When a shorted capacitor of tetragonal (P4mm) PbTiO3 (001) on SrO-ended SrRuO3(001) and under Pt(001) (17 cation layers ending in TiO2, cubic perovskite SrRuO3 and fcc Pt coherently strained to the film, ideal abrupt interfaces, single-domain, P ↓, layers numbered downward from the top) is calculated with r2SCAN+rVV10 (remark: not checked against measurements), the out-of-plane polar cation-anion offset in cation plane 13 is 0.26 Å, the out-of-plane polar cation-anion offset in cation plane 14 is 0.33 Å, the out-of-plane polar cation-anion offset in cation plane 15 is 0.25 Å, the out-of-plane polar cation-anion offset in cation plane 16 is 0.30 Å and the out-of-plane polar cation-anion offset in cation plane 17 is 0.19 Å.